Simulation summary

TiSnS4(110) slab in Imma, orthorhombic, 10.0 Å film by GGA-PBEsol → calculated E_g^dir 0.841 eV